Computed values

Crystal; Theory; Minimum Ni-Ni distance [Å]; min. Ni-Si interatomic distance, d_min [Å]; Minimum Si-Si distance [Å]
the (011) twin boundary in MnP-type NiSi; DFT (r2SCAN); 2.60; 2.22; 2.59